Simulation summary

At the harmonic transition-state theory on r²SCAN+rVV10//rev-vdW-DF2 level, the reaction SiH2F2* → SiHF2* + H* on Si-terminated HfSi(210) (axes b < c < a) (remark: the same calculation in rev-vdW-DF2 missed its lab check on barriers) shows a base-10 logarithm of the forward reaction rate constant in s⁻¹ at 200 °C of 9.9, a base-10 logarithm of the forward reaction rate constant in s⁻¹ at 300 °C of 10.7, a base-10 logarithm of the forward reaction rate constant in s⁻¹ at 400 °C of 11.2, a log10 kb (s⁻¹ per site, unit coverages) at 300 °C of 13.1 and a log10 γ at 300 °C, γ = reaction probability per gas-surface collision of 0.0.
According to harmonic transition-state theory on rev-vdW-DF2, the surface reaction IrO(acac)(ads) → Ir(acac)(ads) + O(ads) on Ir(100) (acac: acetylacetonate) (remark: this method missed its lab check on barriers) has a base-10 logarithm of the forward reaction rate constant in s⁻¹ at 200 °C of 5.5, a base-10 logarithm of the forward reaction rate constant in s⁻¹ at 300 °C of 6.8, a base-10 logarithm of the forward reaction rate constant in s⁻¹ at 400 °C of 7.8 and a log10 kb (s⁻¹ per site, unit coverages) at 300 °C of 4.4.
At the harmonic transition-state theory on RPBE//rev-vdW-DF2 level, the reaction SiH4* + Br* → SiH3* + HBr* on Si-terminated tetragonal MoSi2(112) precovered with 6.5 Br per nm² (1.24 nm² cell) (remark: the surface itself rearranges; the layer has a lower arrangement that the search missed; the layer rearranges into a higher form than its reference, and a lower one may exist) shows a log₁₀(k1/s⁻¹), forward step, per site with θ = 1 for each adsorbed reactant, T = 200 °C of -13.7, a log₁₀(k1/s⁻¹), forward step, per site with θ = 1 for each adsorbed reactant, T = 300 °C of -9.1 and a log₁₀(k1/s⁻¹), forward step, per site with θ = 1 for each adsorbed reactant, T = 400 °C of -5.9.
At the harmonic transition-state theory on r²SCAN+rVV10//rev-vdW-DF2 level, the reaction Rh(CH2CHCH2)(CO)2* → Rh(CH2CHCH2)(CO)* + CO* on Si-terminated MnP-type RhSi(011) (axes b < a < c) precovered with 7.6 CH3 per nm² (surface cell area 1.58 nm²) (remark: the same calculation in rev-vdW-DF2 missed its lab check on clean surfaces' barriers; the layer rearranges into a higher form than its reference, and a lower one may exist; the barrier may be far too high, as the path may not begin at the reactant's lowest pose; the search may have missed a lower arrangement of the layer; may be too fast, as any rise to the separated fragments isn't counted) shows a base-10 logarithm of the forward reaction rate constant in s⁻¹ at 200 °C of 4.0, a base-10 logarithm of the forward reaction rate constant in s⁻¹ at 300 °C of 5.6 and a base-10 logarithm of the forward reaction rate constant in s⁻¹ at 400 °C of 6.8.
According to harmonic transition-state theory on rev-vdW-DF2, HCOOH* → COOH* + H* on EtCp-precovered Ru(10-15) (1.8 EtCp/nm²) (surface cell area 1.69 nm²) (remark: this method missed its lab check on clean surfaces' barriers; an adsorbed state may be short-lived; the saddle is mainly another motion than the bond's breaking) has a base-10 logarithm of the forward reaction rate constant in s⁻¹ at 200 °C of 11.8, a base-10 logarithm of the forward reaction rate constant in s⁻¹ at 300 °C of 12.0 and a base-10 logarithm of the forward reaction rate constant in s⁻¹ at 400 °C of 12.2.
At the harmonic transition-state theory on RPBE//rev-vdW-DF2 level, the reaction ZrCpCl3* → Zr(cyclo[CCHCHCHCH])Cl3* + H* on Si-terminated ZrSi2(021) (axes c < a < b) (remark: the barrier may be too low, as DFT didn't follow the whole path; the reactant is unbound in this method, so this means little) shows a base-10 logarithm of the forward reaction rate constant in s⁻¹ at 200 °C of 0.1, a base-10 logarithm of the forward reaction rate constant in s⁻¹ at 300 °C of 2.3 and a base-10 logarithm of the forward reaction rate constant in s⁻¹ at 400 °C of 3.8.
At the harmonic transition-state theory on RPBE//rev-vdW-DF2 level, the reaction Mo(EtCp)* → Mo* + (EtCp)* on Mo(110) (remark: an adsorbate's ring lies on the surface, and has nearly left its metal) shows a base-10 logarithm of the forward reaction rate constant in s⁻¹ at 200 °C of 12.0, a base-10 logarithm of the forward reaction rate constant in s⁻¹ at 300 °C of 12.2 and a base-10 logarithm of the forward reaction rate constant in s⁻¹ at 400 °C of 12.4.
At the harmonic transition-state theory on r²SCAN+rVV10//rev-vdW-DF2 level, O2* decomposition into 2 O* over O-covered, Si-terminated tetragonal WSi2(112) (12.9 O/nm² before reaction) (surface cell area 1.24 nm²) (remark: the same calculation in rev-vdW-DF2 missed its lab check on clean surfaces' barriers; the surface itself rearranges; the layer rearranges into a higher form than its reference, and a lower one may exist; it may split as it lands; may include a further rebuilding of the surface) shows a base-10 logarithm of the forward reaction rate constant in s⁻¹ at 200 °C of 7.0, a base-10 logarithm of the forward reaction rate constant in s⁻¹ at 300 °C of 8.1 and a base-10 logarithm of the forward reaction rate constant in s⁻¹ at 400 °C of 8.9.
According to harmonic transition-state theory on rev-vdW-DF2, the reaction Pt(CH3)3(Cp)* → Pt(CH3)2(Cp)* + CH3* on Si-terminated PtSi(011) (axes b < a < c) precovered with 5.7 I per nm² (surface cell area 1.58 nm²) (remark: this method missed its lab check on clean surfaces' barriers; the surface itself rearranges; may be too fast, as any rise to the separated fragments isn't counted) has a base-10 logarithm of the forward reaction rate constant in s⁻¹ at 200 °C of 0.7, a base-10 logarithm of the forward reaction rate constant in s⁻¹ at 300 °C of 2.8, a base-10 logarithm of the forward reaction rate constant in s⁻¹ at 400 °C of 4.2 and a log10 of the reactive uptake coefficient at 300 °C, excluding site blocking by the layer of -11.9.
At the harmonic transition-state theory on optB88-vdW//rev-vdW-DF2 level, the reaction SiH3CH3* → SiH2CH3* + H* on Si-terminated CoSi2(111) precovered with 2.7 Me-amd per nm² (1.49 nm² cell, Me-amd: N,N'-dimethylacetamidinate) (remark: the same calculation in rev-vdW-DF2 missed its lab check on clean surfaces' barriers; the layer rearranges into a lower form than its reference; the layer has a lower arrangement that the search missed; counts from the reactant's rearranged layer; the top may be too high, as its layer is in a higher form than the reactant's) shows a base-10 logarithm of the forward reaction rate constant in s⁻¹ at 200 °C of -0.8, a base-10 logarithm of the forward reaction rate constant in s⁻¹ at 300 °C of 1.2 and a base-10 logarithm of the forward reaction rate constant in s⁻¹ at 400 °C of 2.6.
According to harmonic transition-state theory on r²SCAN+rVV10//rev-vdW-DF2, the reaction Al(iPr-amd)(C2H5)2* → Al(C2H5)2* + iPr-amd* on Al/Cu-terminated η2-CuAl(001) (axes b < c < a) (iPr-amd: N,N'-diisopropylacetamidinate) (remark: the same calculation in rev-vdW-DF2 missed its lab check on barriers) has a base-10 logarithm of the forward reaction rate constant in s⁻¹ at 200 °C of 13.0, a base-10 logarithm of the forward reaction rate constant in s⁻¹ at 300 °C of 13.1, a base-10 logarithm of the forward reaction rate constant in s⁻¹ at 400 °C of 13.1, a log10 kb (s⁻¹ per site, unit coverages) at 300 °C of 4.7 and a log10 γ at 300 °C, γ = reaction probability per gas-surface collision of 0.0.
At the harmonic transition-state theory on optB88-vdW//rev-vdW-DF2 level, CO dissociation to C* + O* on Ni/Si-terminated NiSi(111) at 8.6 CO nm⁻² precoverage (surface cell area 1.16 nm²) (remark: the same calculation in rev-vdW-DF2 missed its lab check on clean surfaces' barriers; the layer rearranges into a higher form than its reference, and a lower one may exist; the barrier may be far too high, as the path may not begin at the reactant's lowest pose; the surface itself rearranges) shows a base-10 logarithm of the forward reaction rate constant in s⁻¹ at 200 °C of -1.8, a base-10 logarithm of the forward reaction rate constant in s⁻¹ at 300 °C of 0.7 and a base-10 logarithm of the forward reaction rate constant in s⁻¹ at 400 °C of 2.5.
At the harmonic transition-state theory on r²SCAN+rVV10//rev-vdW-DF2 level, the breakup of surface-bound CH2 into an adsorbed CH fragment and one hydrogen adatom on the scandium/silicon-terminated (010) face of ScSi (c the shortest axis, b the longest) (remark: the same calculation in rev-vdW-DF2 missed its lab check on barriers) shows a base-10 logarithm of the forward reaction rate constant in s⁻¹ at 200 °C of 3.4, a base-10 logarithm of the forward reaction rate constant in s⁻¹ at 300 °C of 5.1, a base-10 logarithm of the forward reaction rate constant in s⁻¹ at 400 °C of 6.3 and a log10 kb (s⁻¹ per site, unit coverages) at 300 °C of 2.5.
At the harmonic transition-state theory on rev-vdW-DF2 level, Al(N(CH3)3)(ads) → Al(ads) + N(CH3)3(ads) on Pt(111) (remark: this method missed its lab check on barriers) shows a base-10 logarithm of the forward reaction rate constant in s⁻¹ at 200 °C of -1.5, a base-10 logarithm of the forward reaction rate constant in s⁻¹ at 300 °C of 1.1, a base-10 logarithm of the forward reaction rate constant in s⁻¹ at 400 °C of 3.0 and a log10 kb (s⁻¹ per site, unit coverages) at 300 °C of 6.7.
According to harmonic transition-state theory on r²SCAN+rVV10//rev-vdW-DF2, the reaction Hf(NH3)Cl3* → HfCl3* + NH3* on Hf/N-terminated HfN(100) (remark: the same calculation in rev-vdW-DF2 missed its lab check on barriers) has a base-10 logarithm of the forward reaction rate constant in s⁻¹ at 200 °C of 5.7, a base-10 logarithm of the forward reaction rate constant in s⁻¹ at 300 °C of 6.8, a base-10 logarithm of the forward reaction rate constant in s⁻¹ at 400 °C of 7.6 and a log10 kb (s⁻¹ per site, unit coverages) at 300 °C of 7.5.
At the harmonic transition-state theory on optB88-vdW//rev-vdW-DF2 level, dissociation of adsorbed CH3CH(CH3)NH2 into CH3CH(CH2)NH2* and H* on Al-terminated NiAl(100) (remark: the same calculation in rev-vdW-DF2 missed its lab check on barriers) shows a base-10 logarithm of the forward reaction rate constant in s⁻¹ at 200 °C of 2.5, a base-10 logarithm of the forward reaction rate constant in s⁻¹ at 300 °C of 4.1, a base-10 logarithm of the forward reaction rate constant in s⁻¹ at 400 °C of 5.3, a log10 kb (s⁻¹ per site, unit coverages) at 300 °C of -3.4 and a log10 γ at 300 °C, γ = reaction probability per gas-surface collision of -0.2.